Simulation summary

With r2SCAN+rVV10, we obtain for a free-standing (110) slab of tetragonal (P42/nmc) HfO₂ with 8 cation layers (each surface loses 2 O per 26 Å² cell and gains 2 F per O lost, hkl referred to a 3.6 × 3.6 × 5.2 Å cell) (remark: not checked against measurements; it may have no barrier to the lower form; only metastable) a mean cation Bader charge in cation layer 1 (counted from the face with the higher vacuum level) of 2.76 e, a mean cation Bader charge in cation layer 2 (counted from the face with the higher vacuum level) of 2.66 e, a mean cation Bader charge in cation layer 3 (counted from the face with the higher vacuum level) of 2.66 e, a mean cation Bader charge in cation layer 4 (counted from the face with the higher vacuum level) of 2.66 e, a mean cation Bader charge in cation layer 5 (counted from the face with the higher vacuum level) of 2.67 e and a mean cation Bader charge in cation layer 6 (counted from the face with the higher vacuum level) of 2.67 e.
With r2SCAN+rVV10, we obtain for a free-standing (010) film of 6 cation layers cut from antipolar orthorhombic (Pbca) ZrO2 (indexed on a 10.1 × 5.3 × 5.1 Å cell, with 2 H2O taken up on each face per 51 Å² cell) (remark: not checked against measurements) a mean cation Bader charge in cation layer 1 (counted from the surface, mean of both faces) of 2.67 e, a mean cation Bader charge in cation layer 2 (counted from the surface, mean of both faces) of 2.68 e and a mean cation Bader charge in cation layer 3 (counted from the surface, mean of both faces) of 2.68 e.